{"compound": "B-Ta2O5", "space_group": "C2/c", "system": "interstitial Pt", "method": "HSE06", "remark": "not converged with the cell's size; a lower state may be missing; spin-orbit coupling matters here, and is left out; less sure for a partly filled d or f shell; a charge may not be stable; an unsure finite-size correction; the carriers may be the host's own; the host's gap is unsure; this method missed its lab check", "transition level ε(+6/+5) measured from the VBM [eV]": 0.16, "transition level ε(+6/+5) measured down from the CBM [eV]": 4.60}
{"compound": "ordered Sc0.125Al0.875N", "space_group": "No. 8", "system": "Sn_Al center, ordered-alloy cell, site 2a, N coordination number 4, mean interatomic distance to these N atoms 1.91 Å", "method": "DD-RSH-CAM", "remark": "a charge may not be stable; this method missed its lab check", "transition level ε(-1/-2) measured from the VBM [eV]": 5.77, "transition level ε(-1/-2) measured down from the CBM [eV]": 0.25, "transition level ε(-2/-3) measured from the VBM [eV]": 5.96, "transition level ε(-2/-3) measured down from the CBM [eV]": 0.06}
{"compound": "gaseous Y(SiH3)3⁺", "system": "doublet, rearranged, cation of: tris(silyl)yttrium", "method": "ωB97X-D3(BJ)", "ZPE [eV]": 2.022}
{"compound": "hydroxylated m-ZrO2(-111) (4.5 bridging OH nm⁻²)", "system": "reaction O-H* + O-Hf(NEtMe)3* → (O)2Hf(NEtMe)2* + HNEtMe (later ligand exchange; following O-H* + Hf(NEtMe)4 → O-Hf(NEtMe)3* + HNEtMe; the grafted Hf is bonded to two O of the surface), surface cell area 1.33 nm²", "method": "transition-state theory on HSE06-D3(BJ)//r2SCAN+rVV10", "remark": "r2SCAN+rVV10 missed its lab check on barriers; the products lie above the transition state", "log10(k/s⁻¹) at 100 °C": -1.6, "log10(k/s⁻¹) at 200 °C": 1.5, "log10(k/s⁻¹) at 300 °C": 3.6, "log10(k/s⁻¹) at 400 °C": 5.0}
{"compound": "surface reaction CCN_ads → CN_ads + C_ads at the Si-terminated (10-12) surface of TaSi2", "method": "harmonic transition-state theory on RPBE//rev-vdW-DF2", "remark": "the surface itself rearranges", "log10 k_fwd (s⁻¹) at 200 °C": -1.2, "log10 k_fwd (s⁻¹) at 300 °C": 1.3, "log10 k_fwd (s⁻¹) at 400 °C": 3.0, "log10 of the reverse rate coefficient in s⁻¹ per surface site at 300 °C, for unit coverages of the reacting species": 7.4}
{"compound": "Rh", "space_group": "No. 225", "system": "[111] tensile test under a steady hydrostatic tensile preload of 2 GPa, otherwise free to deform, stress and strain zeroed after preloading", "method": "r2SCAN", "remark": "run without spin, though a magnetic state lies lower at the highest stress", "transverse strain perpendicular to the loading direction and to [1-10] at 1% tensile strain [%]": -0.2, "transverse strain perpendicular to the loading direction and to [1-10] at 2.5% tensile strain [%]": -0.5, "transverse strain perpendicular to the loading direction and to [1-10] at 5% tensile strain [%]": -0.9, "transverse strain perpendicular to the loading direction and to [1-10] at 7.5% tensile strain [%]": -1.3}
{"compound": "amorphous GaZnO_x (Ga/Zn = 1/5)", "system": "O atom (bonded to 4 Zn; 3.81 Å from the defect) at interstitial H (charge -1; as H on metal; nearest metals Zn at 1.6 Å, Zn at 1.8 Å, Zn at 2.6 Å, Ga at 2.9 Å and Zn at 3.2 Å)", "method": "r2SCAN", "remark": "not checked against measurements; a learned potential made the glass; usually not the lowest form at this charge; without the cell's charged background, about 0.2 eV higher per unit of positive charge; with the core hole its sign may differ", "initial-state O 1s core-level binding energy shift relative to the O average in the defect-free film [eV]": -0.43, "ΔE_B(O 1s, initial state) with respect to the same site in the defect-free cell [eV]": -0.07}
{"compound": "gaseous BMeBr⁻", "system": "anion of: bromo(methyl)boron", "method": "ωB97M-V//ωB97X-D3(BJ)", "ground-state 2S + 1 value": 1}
{"compound": "Co_2 cluster on Si(110):H with each top-layer Si atom bonded to one H", "system": "most stable structure found, including reactions with the surface", "method": "r2SCAN+rVV10", "remark": "this method missed its lab check; it reacts with the surface, and a lower structure may well be missing", "energy gain per atom on clustering of isolated adatoms (positive if clustering is favourable) [eV]": 0.39, "E_b/n relative to isolated gas-phase atoms (positive = bound) [eV]": 3.34}
{"compound": "the gas-phase ion-pair formation e⁻ + Ru(CO)3(OH2) → Ru(CO)2(OH2)⁻ + CO⁺ + e⁻", "method": "B2GP-PLYP-D3(BJ)//ωB97X-D3(BJ)", "remark": "not checked against measurements", "0 K thermochemical limit for the reaction [eV]": 14.65}
{"compound": "a-SiO2 (4.1 OH/nm²)", "system": "reaction OH* + HCOOH → O2CH* + H2O, 1.45 nm² surface unit cell", "method": "optB88-vdW//r2SCAN+rVV10", "remark": "not checked against measurements; one patch of a glass that a learned potential made; other bonds change too; the slab has a lower form", "energy change of reaction from isolated reactants to adsorbed products [eV]": -0.50, "ΔE_r for non-interacting reactants going to non-interacting products [eV]": 0.08, "by-product desorption energy [eV]": 0.57}
{"compound": "otherwise H-covered GaN(0001), with one In atom in the nearest like top site that isn't bonded to the site", "system": "reaction NH3(g) + CH3* → NH2* + CH4(g) (exchange with a surface group; the molecule's H atom bonds to the surface group's C atom, and the rest of the molecule stays on the surface) at a surface Ga atom, H on three top atoms in four, a neighbouring Ga bears H, 1.05 nm² cell", "method": "RPBE//r2SCAN+rVV10", "remark": "not checked against measurements; includes a rearrangement after desorption", "product desorption energy [eV]": -0.62}